tetragonal NdCo2As2 in I4/mmm | DFT-PBEsol | density of states within about 0.2 eV of the Fermi energy 1.877 states/eV per atom | spin polarisation near the Fermi level 73.38 % | largest atomic spin magnetic moment 3.050 μB
Rh2NiZn3 in P-3m1, (10-10) surface, 10.8 Å film | BEEF-vdW | density of states within about 0.2 eV of the Fermi energy 0.703 states/eV per atom
tetragonal YGeS (1 0 0) in I4/mmm, 5.6 Å thick layer | rev-vdW-DF2 (remark: doubtful) | density of states within about 0.2 eV of the Fermi energy 0.426 states/eV per atom
tetragonal Cu4MnSe4 (0 0 1) in I-42m, 22.2 Å thick layer | DFT-PBEsol | density of states within about 0.2 eV of the Fermi energy 0.382 states/eV per atom | spin polarisation near the Fermi level 93.58 % | largest atomic spin magnetic moment 3.213 μB
orthorhombic Mg2LaPd (0 1 0) in Cmcm, 10.4 Å thick layer | optB88-vdW | density of states within about 0.2 eV of the Fermi energy 0.759 states/eV per atom
tetragonal CsCo2P2 (1 0 0) in I4/mmm, 12.7 Å thick layer | DFT-PBEsol | density of states within about 0.2 eV of the Fermi energy 0.427 states/eV per atom | spin polarisation near the Fermi level 1.83 % | largest atomic spin magnetic moment 0.522 μB
monoclinic Fe5Pt4Pd (1 1 0) in P2/m, 4.6 Å thick layer | DFT-PBEsol | density of states within about 0.2 eV of the Fermi energy 0.884 states/eV per atom | spin polarisation near the Fermi level -48.05 % | largest atomic spin magnetic moment 3.032 μB
orthorhombic BaZnInGa2 (1 0 0) in Imm2, 11.3 Å thick layer | r²SCAN+SOC (remark: doubtful) | density of states within about 0.2 eV of the Fermi energy 0.417 states/eV per atom
hexagonal ZrAgAl (10-10) in P-62m, 5.9 Å thick layer | optPBE-vdW | density of states within about 0.2 eV of the Fermi energy 1.228 states/eV per atom
orthorhombic WMo2Ge6 (0 0 1) in Fmmm, 14.0 Å thick layer | DFT (LDA) | density of states within about 0.2 eV of the Fermi energy 0.625 states/eV per atom
WFe2Al in P4/mmm, (110) surface, 4.0 Å film | r²SCAN+SOC | density of states within about 0.2 eV of the Fermi energy 0.667 states/eV per atom | largest atomic spin magnetic moment 2.578 μB | maximum absolute local orbital moment 0.073 μB
rhombohedral Bi3S4 in R-3m, sheet, 1-layer slab | optB86b-vdW | density of states within about 0.2 eV of the Fermi energy 0.310 states/eV per atom
Ti3VC2Sb2 in P3m1 | r²SCAN+SOC | density of states within about 0.2 eV of the Fermi energy 0.480 states/eV per atom
monoclinic IrNi5 (0 1 0) in Cm, 7.6 Å thick layer | DFT-PBEsol | density of states within about 0.2 eV of the Fermi energy 1.665 states/eV per atom | spin polarisation near the Fermi level -54.61 % | largest atomic spin magnetic moment 0.817 μB
trigonal GeSeTe in P3m1, sheet, 3-layer-thick film | DFT (LDA) | density of states within about 0.2 eV of the Fermi energy 0.598 states/eV per atom
Mg2CuNiGe2, (010) film, ~12 Å thick ({001} of the parent tetragonal lattice) | HSEsol | density of states within about 0.2 eV of the Fermi energy 0.422 states/eV per atom
Ba2IrO4 in I4/mmm, (100) surface, 10.0 Å film | HSE03 | density of states within about 0.2 eV of the Fermi energy 0.368 states/eV per atom
tetragonal Sc5In2Al (1 0 0) in I4/mmm, 11.1 Å thick layer | DFT-PBEsol | density of states within about 0.2 eV of the Fermi energy 1.504 states/eV per atom
rhombohedral Fe3Co2Ni2 in R3m | DFT-r2SCAN | density of states within about 0.2 eV of the Fermi energy 0.857 states/eV per atom | spin polarisation near the Fermi level -68.75 % | largest atomic spin magnetic moment 2.890 μB
Hf2TaGe2 in P4/mbm, (101) surface, 9.8 Å film | DFT-PBEsol | density of states within about 0.2 eV of the Fermi energy 0.598 states/eV per atom
orthorhombic CaLaIrCu (0 1 0) in Amm2, 10.1 Å thick layer | DFT-HSE06 | density of states within about 0.2 eV of the Fermi energy 0.511 states/eV per atom
InBi in P4/nmm, (101) surface, 13.8 Å film | DFT-PBEsol (remark: doubtful) | density of states within about 0.2 eV of the Fermi energy 0.356 states/eV per atom
L12 TiPd3 | DFT-r2SCAN | density of states within about 0.2 eV of the Fermi energy 0.501 states/eV per atom | Fermi velocity averaged over the Fermi surface 2.273 10⁵ m/s
cubic Fr2WBr6 in Fm-3m | BEEF-vdW | density of states within about 0.2 eV of the Fermi energy 1.599 states/eV per atom